Simulation summary

Within r²SCAN, GaAlAs2 in Cm is found to have a computed energy gap of 1.4 eV. The (010) surface of germanium diselenide (GeSe2) in Fdd2 (21.6 Å film) was studied in TPSS, where its computed energy gap equals 1.6 eV. As measured, bulk GeSe2 (amorphous, glass) has an optical gap of 2.24 eV (approximate). Sr4AlTaO8 in C2/m was studied in GGA-PBEsol (remark: doubtful: it includes the strain energy of another functional's geometry), where its heat of formation equals -3.1 eV atom⁻¹. The (110) surface of silicon-I (13.6 Å film, hydrogen-capped) was studied in GGA-PBE, where its computed energy gap equals 0.9 eV. Measurements on bulk Si (diamond structure, Fd-3m) find a band gap of 1.1 eV (0 K). Fe4Te3S5 in R3 was studied in PET-OMat-S (machine-learned potential), where its polycrystalline shear wave velocity equals 3.618 km s⁻¹ and its elastic-constant Debye temperature TD equals 474.6 K. Within GGA-PBE, the (100) surface of tin antimonide (SnSb) in P4/mmm (15.5 Å film) is found to have a mean density of states in a window of roughly ±0.2 eV centred on EF of 0.534 states/eV per atom. Within r²SCAN, a substitutional Sb impurity at the Te site in a sheet of InTeI (25% Sb) (remark: doubtful: the cell isn't fully relaxed) is found to have a total spin magnetic moment of the cell of 1 μB and a maximum site-projected spin moment of 0.198 μB. The (11-20) surface of Sn4PbS3Te2 in R3m (6.5 Å film) was studied in PW91, where its computed energy gap equals 0.6 eV. Within GGA-PBE, Al3InSb4 in P-43m (remark: doubtful) is found to have a mean clamped-ion dielectric constant of 14.08 and a polarization-averaged long-wavelength refractive index of 3.752. Within HSE03, the (110) surface of magnesia (MgO) in Fm-3m (4.5 Å film) is found to have an IP of 5.3 eV. Measurements on MgO (Fm-3m) find an ionisation energy of 9.1 eV (UPS). The (001) surface of orthorhombic calcium bromide (8.6 Å film) was studied in optB86b-vdW, where its IP equals 6.9 eV. A sheet of 1T-platinum diselenide (2 layers) was studied in LDA, where its cleaving energy equals 0.4 J/m2. Within AM05, SrCaTi2O6 in I-42m is found to have a computed largest gap near EF of 2.228 eV and a computed E_LUMO − E_HOMO of 2.228 eV. Within LDA, Ni2GeSi in Pmn2_1 (remark: doubtful: it includes the strain energy of another functional's geometry) is found to have a heat of formation of -0.5 eV atom⁻¹. A substitutional I impurity at the S site in a sheet of HfSSe (14.3% I) was studied in HSE (remark: doubtful: differences from other cells or methods may come from unequal k-meshes, smearings or other settings), where its computed largest gap near EF equals 1.395 eV, its total spin magnetic moment of the cell equals 0.500 μB and its maximum site-projected spin moment equals 0.045 μB. copper indium oxide (CuInO2) in R3m was studied in GGA-PBE, where its lattice parameter a equals 3.476 angstrom, its c-axis lattice parameter equals 16.37 angstrom, its ρ_calc equals 6.119 g/cm³, its mean nearest-neighbour (NN) spacing equals 2.077 angstrom and its minimum nearest-neighbour distance equals 2.025 angstrom.